First-principles data

TiMnRhAl (I$\bar{4}$m2)
functional: r²SCAN
magnetic moment: 0.00 μB per atom

Ca$_{2}$PtIn$_{6}$ (P$\bar{3}$m1)
functional: r²SCAN
reflectance (λ = 450 nm): 56 %
reflectance (λ = 550 nm): 59 %
reflectance (λ = 633 nm): 69 %
reflectance (λ = 650 nm): 70 %

KIF2 (R-3m)
functional: r²SCAN
E(VB) − E(VB−1): 0.00 eV

In2NpBr6 (P21/c)
functional: r²SCAN+U
shortest Np–Br bond length: 2.76 Å
shortest In–Br bond length: 3.29 Å

C$_{14}$H$_{10}$N$_{4}$ (P2$_{1}$/c)
functional: r²SCAN+rVV10
volume: 9.7 Å^3/atom

β-tellurium dioxide
functional: r²SCAN+rVV10
single-crystal elastic constant C11: 40.8 GPa
single-crystal elastic constant C12: 38.9 GPa
single-crystal elastic constant C13: 26.6 GPa
single-crystal elastic constant C22: 94.5 GPa
single-crystal elastic constant C23: 26.9 GPa
single-crystal elastic constant C33: 51.1 GPa

Zr2V12P7 (P-6)
functional: r²SCAN
zirconium 4d density of states at the Fermi energy per eV per zirconium atom: 0.47
vanadium 3d density of states at the Fermi energy per eV per vanadium atom: 0.72
phosphorus 3p density of states at the Fermi energy per eV per phosphorus atom: 0.076

Sc3Ni3Zn (Cmcm)
functional: r²SCAN
width of the energy range where the principal components of Re ε differ in sign: 0.00 eV
mean imaginary dielectric constant ε₂ due to interband transitions at wavelengths of 800 to 2500 nm: 41

TiMnIr$_{6}$ (P4/mmm)
functional: r²SCAN
N(E$_{F}$): 0.80 per eV per atom

BaMnSn$_{2}$Br$_{8}$ (P$\bar{1}$)
functional: r²SCAN+U+rVV10 shifted to the HSE06 gap
photon energy at which the direct absorption coefficient reaches 1 μm⁻¹: 3.83 eV
calculated absorption onset relative to the band gap: 0.16 eV
photon energy at which the direct absorption coefficient reaches 10 μm⁻¹: 3.97 eV
α at 589 nm (direct transitions only): 0.00 per μm
η$_{max}$ of an ideal 0.5 μm thick solar cell (direct transitions only): 0.2 %

KCu2AsBr6 (R-3)
functional: r²SCAN+rVV10
E(VB) − E(VB−1): 0.00 eV

NiAlSi (F$\bar{4}$3m)
functional: r²SCAN
bulk elastic modulus: 154 GPa